Calculated properties

crystal & space group & functional & volume [Å^3/atom] \\
\hline
lanthanum yttrium oxide (LaYO$_{3}$) & Pmn2$_{1}$, No. 31 & r²SCAN & 14.3 \\
TaNb$_{3}$As$_{2}$P$_{2}$ & Cm, No. 8 & PBEsol & 16.3 \\
hafnium titanium nitride (HfTiN) & C2/m, No. 12 & SevenNet-l3i5 (machine-learned potential) & 14.2 \\
NiAl$_{5}$ intermetallic & P$\bar{3}$m1, No. 164 & r²SCAN & 14.7 \\
MnAu$_{2}$Ag intermetallic & I$\bar{4}$m2, No. 119 & LDA & 15.8 \\
Zr$_{6}$Co$_{6}$Li$_{2}$Ni intermetallic & Immm, No. 71 & r²SCAN & 15.3 \\
titanium tungsten oxide (Ti$_{6}$WO$_{12}$) & R$\bar{3}$, No. 148 & PBEsol & 10.2 \\
Sr$_{2}$Ca$_{6}$Ir intermetallic & Fm$\bar{3}$m, No. 225 & r²SCAN & 41.6 \\